DFT results

According to r2SCAN meta-GGA, an H atom (neighbours Ga at 1.59 Å (which has 3 O), Zn at 1.88 Å (3 O); nearest O at 2.64 and 2.76 Å) at an O vacancy with one H 3.5 Å away (charge 0; as H on metal; the missing O was bonded to 1 In, 1 Ga and 2 Zn; the metals nearest to the vacant site are Zn at 1.6 Å, Ga at 2.1 Å, Zn at 2.2 Å, Zn at 2.2 Å and Zn at 3.6 Å) in amorphous InGaZnO4 (a-InGaZnO4) (remark: not checked against measurements; a learned potential made the glass; this form is never the stable one in HSE06) has an isotropic ¹H hyperfine coupling of 4.8 MHz, a principal ¹H hyperfine value (smallest in size) of 3.3 MHz, a principal ¹H hyperfine value (middle in size) of 3.7 MHz and a principal ¹H hyperfine value (largest in size) of 7.3 MHz.

At the HSE06 hybrid DFT level, a Lu-for-Hf substitution paired with an Y-for-Hf substitution (LuHf–YHf) in m-hafnia (charge -1, spin 1/2, about C1 symmetry, nucleus: O with 1 Hf at 2.10 Å, 1 Lu at 2.24 Å and 1 Y at 2.34 Å, with the most spin) (remark: this charge is never the stable one) shows a net p spin on the atom (in its PAW sphere) of 0.658 electrons.

At the HSE06 hybrid DFT level, an O vacancy in the interfacial region of orthorhombic HfO2(100) on amorphous Al2O3 (1.3 Å into the amorphous Al2O3 from interface 1, at a site bonded to 3 Al, Fermi level at the VBM of orthorhombic HfO2, against O2 molecules) (remark: one site in one model; includes a wider rearrangement of the stack; not converged with the cell's size; a lower structure may be missing; not checked against measurements) shows a formation energy (charge +2) of -1.41 eV.

According to HSE06-D3(BJ) on r²SCAN+rVV10 geometries, one H atom on suspended monolayer hexagonal BN with a single B vacancy, its 3 rim atoms substituted with O (remark: barely checked against measurements) has a binding energy (at its deepest site, against the free atom, positive if bound) of 0.03 eV, an energy relative to ½ H2 (at its deepest site) of 2.23 eV and an energy relative to an adatom on the pristine sheet (at its deepest site) of 0.00 eV.